Computed values

Calculations on an O atom (bonded to 2 Ga and 1 Zn; to 2 Ga without the defect; 3.86 Å from the defect) at interstitial H (charge -1; as a hydroxyl; nearest metals Zn at 2.3 Å, Zn at 2.4 Å, Ga at 2.5 Å, Ga at 2.6 Å and Zn at 2.7 Å) in In-Ga-Zn oxide (amorphous, 2:3:1 metal atomic ratio) with r²SCAN (remark: such values missed their lab check; a learned potential made the glass; metals trap two of the electrons, and in HSE06 such forms are almost never as stable as charge +1) yield a ¹⁷O quadrupole coupling constant (C_Q) of 5.04 MHz and a η_Q of 0.68. Calculations on an O atom (bonded to 4 Ga; 3.44 Å from the defect) at an O vacancy holding two H (charge 0; as two H on metals; the missing O was bonded to 3 Ga; nearest metals Ga at 1.9 Å, Ga at 2.2 Å, Ga at 2.6 Å, Ga at 2.7 Å and Ga at 2.9 Å) in amorphous Ga2O3 with r²SCAN (remark: such values missed their lab check; a learned potential made the glass) yield a ¹⁷O quadrupole coupling constant (C_Q) of 2.44 MHz and a η_Q of 0.67. With HSE06 on r2SCAN geometries, we obtain for an O atom (bonded to 3 In and 1 Zn at 1.96 to 2.23 Å) in a-In-Zn-O (cation ratio In:Zn = 2:1) (pristine structure from quench run 5) (remark: such values missed their lab check; a learned potential made the glass) a ¹⁷O quadrupole coupling constant (C_Q) of 3.04 MHz. Calculations on an O atom (bonded to 1 Ga and 2 Zn at 1.82 to 1.89 Å) in a-Ga-Zn-O (cation ratio Ga:Zn = 1:5) (pristine structure from quench run 6) with HSE06 on r2SCAN geometries (remark: such values missed their lab check; a learned potential made the glass) yield a ¹⁷O quadrupole coupling constant (C_Q) of 3.56 MHz. Calculations on an O atom (bonded to 3 In and 1 Zn; 3.04 Å from the defect) at an O vacancy holding one H (charge +1; as H on metal; the missing O was bonded to 2 In, 1 Ga and 1 Zn; nearest metals Ga at 1.7 Å, In at 2.2 Å, In at 2.5 Å, Zn at 2.5 Å and Ga at 3.2 Å) in amorphous In-Ga-Zn oxide (In:Ga:Zn = 2:1:3) with LAK on r2SCAN geometries (remark: such values missed their lab check; a learned potential made the glass) yield a ¹⁷O quadrupole coupling constant (C_Q) of 2.57 MHz. With LAK on r2SCAN geometries, we obtain for an O atom (bonded to 4 Zn; 2.95 Å from the defect) at an O vacancy holding one H (charge +1; as H on metal; the missing O was bonded to 2 In and 2 Zn; nearest metals Zn at 1.9 Å, In at 2.2 Å, In at 2.4 Å, Zn at 2.7 Å and Zn at 3.6 Å) in amorphous In-Zn oxide (In:Zn = 1:5) (remark: such values missed their lab check; a learned potential made the glass) a ¹⁷O quadrupole coupling constant (C_Q) of -1.74 MHz. Calculations on an O atom (bonded to 2 In and 2 Zn; 3.29 Å from the defect) at interstitial H (charge +1; as a hydroxyl; nearest metals Zn at 2.4 Å, Zn at 2.5 Å, In at 2.7 Å, In at 2.7 Å and Zn at 3.0 Å) in a-In-Zn-O (cation ratio In:Zn = 1:2) with r²SCAN (remark: such values missed their lab check; a learned potential made the glass) yield a ¹⁷O quadrupole coupling constant (C_Q) of -1.79 MHz and a η_Q of 0.39. With LAK on r2SCAN geometries, we obtain for an O atom (bonded to 3 In; 2.79 Å from the defect) at an O vacancy holding two H (charge 0; as two H on metals; the missing O was bonded to 4 In; nearest metals In at 2.1 Å, In at 2.2 Å, In at 2.4 Å, In at 2.9 Å and In at 3.9 Å) in amorphous In2O3 (remark: such values missed their lab check; a learned potential made the glass) a ¹⁷O quadrupole coupling constant (C_Q) of 4.75 MHz. With LAK on r2SCAN geometries, we obtain for an O atom (bonded to 2 Ga and 1 Zn; 3.41 Å from the defect) at an O vacancy (charge +2; the missing O was bonded to 1 In, 1 Ga and 2 Zn; nearest metals Ga at 2.3 Å, Zn at 2.3 Å, Zn at 2.5 Å, In at 2.6 Å and Zn at 3.1 Å) in In-Ga-Zn oxide (amorphous, 3:2:1 metal atomic ratio) (remark: such values missed their lab check; a learned potential made the glass) a ¹⁷O quadrupole coupling constant (C_Q) of 5.07 MHz. Calculations on an O atom (bonded to 4 Zn at 1.92 to 2.03 Å) in a-Ga-Zn-O (cation ratio Ga:Zn = 1:1) (pristine structure from quench run 3) with HSE06 on r2SCAN geometries (remark: such values missed their lab check; a learned potential made the glass) yield a ¹⁷O quadrupole coupling constant (C_Q) of -2.82 MHz. With HSE06 on r2SCAN geometries, we obtain for an O atom (bonded to 2 In and 2 Ga at 1.95 to 2.25 Å) in amorphous In-Ga oxide (In:Ga = 1:5) (defect-free, quenched sample 4) (remark: such values missed their lab check; a learned potential made the glass) a ¹⁷O quadrupole coupling constant (C_Q) of 2.71 MHz. Calculations on an O atom (bonded to 2 In and 1 Zn; 2.77 Å from the defect) at interstitial H (charge -1; as H on metal; nearest metals Zn at 1.6 Å, In at 2.0 Å, In at 3.3 Å, In at 3.3 Å and Zn at 3.4 Å) in In-Ga-Zn oxide (amorphous, 5:1:6 metal atomic ratio) with r²SCAN (remark: such values missed their lab check; a learned potential made the glass; usually not the lowest form at this charge) yield a ¹⁷O quadrupole coupling constant (C_Q) of -4.49 MHz and a η_Q of 0.52. Calculations on an O atom (bonded to 2 In and 1 Ga; 3.80 Å from the defect) at an O vacancy with one H 3.9 Å away (charge -1; as H on metal; the missing O was bonded to 1 In, 2 Ga and 1 Zn; the metals nearest to the vacant site are Ga at 1.8 Å, In at 2.0 Å, In at 2.2 Å, Zn at 2.5 Å and In at 3.2 Å) in amorphous In-Ga-Zn oxide (In:Ga:Zn = 1:2:1) with LAK on r2SCAN geometries (remark: such values missed their lab check; a learned potential made the glass; the structure isn't a minimum in HSE06; metals trap two of the electrons, and in HSE06 such forms are almost never as stable as charge +1) yield a ¹⁷O quadrupole coupling constant (C_Q) of 3.92 MHz. Calculations on an O atom (bonded to 1 In and 2 Ga; 3.82 Å from the defect) at interstitial H (charge +1; as a hydroxyl; nearest metals Ga at 2.4 Å, In at 2.6 Å, In at 2.7 Å, In at 3.0 Å and Ga at 3.1 Å) in a-In-Ga-O (cation ratio In:Ga = 1:2) with HSE06 on r2SCAN geometries (remark: such values missed their lab check; a learned potential made the glass) yield a ¹⁷O quadrupole coupling constant (C_Q) of 5.29 MHz. Calculations on an O atom (bonded to 2 Ga and 1 Zn; 3.11 Å from the defect) at an O vacancy (charge 0; the missing O was bonded to 3 Ga; nearest metals Ga at 1.4 Å, Ga at 2.2 Å, Ga at 2.8 Å, Zn at 3.3 Å and Ga at 3.3 Å) in a-Ga-Zn-O (cation ratio Ga:Zn = 2:1) with LAK on r2SCAN geometries (remark: such values missed their lab check; a learned potential made the glass) yield a ¹⁷O quadrupole coupling constant (C_Q) of 4.17 MHz. Calculations on an O atom (bonded to 2 In and 2 Ga; 3.43 Å from the defect) at interstitial H (charge +1; as a hydroxyl; nearest metals Ga at 2.6 Å, In at 2.7 Å, In at 2.8 Å, In at 2.8 Å and Ga at 3.1 Å) in a-In-Ga-O (cation ratio In:Ga = 2:1) with r²SCAN (remark: such values missed their lab check; a learned potential made the glass; the sign means little, as η is near 1) yield a ¹⁷O quadrupole coupling constant (C_Q) of 1.57 MHz and a η_Q of 0.94. With r²SCAN, we obtain for an O atom (bonded to 1 In and 2 Ga; 2.71 Å from the defect) at interstitial H (charge -1; as H on metal; nearest metals In at 1.8 Å, In at 3.0 Å, Ga at 3.1 Å, Ga at 3.2 Å and Ga at 3.2 Å) in In-Ga-Zn oxide (amorphous, 1:4:1 metal atomic ratio) (remark: such values missed their lab check; a learned potential made the glass; usually not the lowest form at this charge; includes a lasting rearrangement of the glass) a ¹⁷O quadrupole coupling constant (C_Q) of 6.54 MHz and a η_Q of 0.60. Calculations on an O atom (bonded to 1 In and 2 Ga; 2.45 Å from the defect) at an O vacancy with one H 3.4 Å away (charge -1; as H on metal; the missing O was bonded to 3 In and 1 Ga; the metals nearest to the vacant site are Ga at 1.5 Å, Zn at 1.9 Å, Ga at 2.2 Å, Zn at 3.2 Å and Ga at 3.3 Å) in amorphous InGaZnO4 with LAK on r2SCAN geometries (remark: such values missed their lab check; a learned potential made the glass; metals trap two of the electrons, and in HSE06 such forms are almost never as stable as charge +1) yield a ¹⁷O quadrupole coupling constant (C_Q) of 5.86 MHz. With LAK on r2SCAN geometries, we obtain for an O atom (bonded to 1 In and 3 Zn; 2.60 Å from the defect) at an O vacancy holding one H (charge -1; as H on metal; the missing O was bonded to 1 In and 3 Zn; nearest metals In at 1.5 Å, Zn at 1.8 Å, Zn at 1.9 Å, Zn at 2.2 Å and In at 3.3 Å) in amorphous In-Zn oxide (In:Zn = 1:3) (remark: such values missed their lab check; a learned potential made the glass; it may ionize in a larger cell; metals trap two of the electrons, and in HSE06 such forms are almost never as stable as charge +1) a ¹⁷O quadrupole coupling constant (C_Q) of -1.88 MHz. Calculations on an O atom (bonded to 3 In and 1 Ga; 3.46 Å from the defect) at interstitial H (charge +1; as a hydroxyl; nearest metals Ga at 2.4 Å, Ga at 2.5 Å, In at 2.6 Å, In at 2.6 Å and In at 2.7 Å) in a-In-Ga-O (cation ratio In:Ga = 1:1) with HSE06 on r2SCAN geometries (remark: such values missed their lab check; a learned potential made the glass) yield a ¹⁷O quadrupole coupling constant (C_Q) of 3.26 MHz. With HSE06 on r2SCAN geometries, we obtain for an O atom (bonded to 1 Ga and 2 Zn; 3.31 Å from the defect) at an O vacancy (charge +2; the missing O was bonded to 2 Ga and 1 Zn; nearest metals Zn at 2.6 Å, Ga at 2.9 Å, Ga at 3.0 Å, Zn at 3.1 Å and Zn at 3.2 Å) in amorphous In-Ga-Zn oxide (In:Ga:Zn = 1:1:2) (remark: such values missed their lab check; a learned potential made the glass; includes a lasting rearrangement of the glass) a ¹⁷O quadrupole coupling constant (C_Q) of 4.60 MHz. With LAK on r2SCAN geometries, we obtain for an O atom (bonded to 4 In; 3.58 Å from the defect) at interstitial H (charge -1; as H on metal; nearest metals In at 1.8 Å, In at 2.0 Å, Ga at 3.2 Å, Zn at 3.3 Å and Ga at 3.5 Å) in amorphous In-Ga-Zn oxide (In:Ga:Zn = 3:1:1) (remark: such values missed their lab check; a learned potential made the glass; usually not the lowest form at this charge) a ¹⁷O quadrupole coupling constant (C_Q) of 2.25 MHz.